DFT results

Within r2SCAN, Al-site Zn (next to 12 Ti) in Al$_3$Ti$_8$ (space group No. 12) (1 out of 9) is found to have an electronic density of states near the Fermi level (within about 0.4 eV) of 0.980 states/eV per atom.